Q: What does PW91 give for the strontium lead molybdenum oxide Sr₂PbMoO₆ (Fm-3m, No. 225)?
A: The volume is 16 Å³ per atom.

Q: What does DFT (PBEsol) give for ilmenite CdSnO3 (R-3) (+3% biaxial strain in the (10-10) plane)?
A: The volume is 13 Å³ per atom.